| Crystal | Space group | System | Functional | Remark | Result |
|---|---|---|---|---|---|
| tristrontium dibismuthide | P-3m1, trigonal | - | HSEsol | - | computed E_gap 0.6 eV |
| S4 Se2 Sn2 Zr1 | C2/m, monoclinic | 2D sheet, 1 ML | rVV10 | - | ionization potential 6.4 eV |
| HfTa2MoC4 | I-4m2 | neutral Hf vacancy, 32-atom cell | rMS-RPBEl | - | N(E) within ~0.4 eV of EF 0.249 states/eV per atom |
| RbNaO | P4/nmm | (100) surface, 6.1 Å film | WC | - | computed E_gap 1.0 eV |
| Nb2TaV2Al | C2/m | - | DFT-r2SCAN | - | E_f -0.1 eV per atom |
| ordered CdAl0.25Ga0.75BiTe | R3m, rhombohedral | - | BEEF-vdW | doubtful: it includes the strain energy of another functional's geometry | formation energy referenced to the R3m phases of CdGaBiTe and CdAlBiTe 0.608 meV per atom |
| Cu2 In3 Mg3 Rh1 | - | (10-10)-oriented film, thickness ≈ 13 Å, indices referred to the ordered cell | DFT-PBEsol | - | lattice parameter a 3.221 Å; b-axis length 7.566 Å; avg. NN distance rNN 2.679 Å; thickness t measured between outermost atomic centres 11.51 Å |
| MgLa3Ce3Sn | P-4m2 | - | DFT (LDA) | - | magnetic moment per atom 0.2 μB/atom |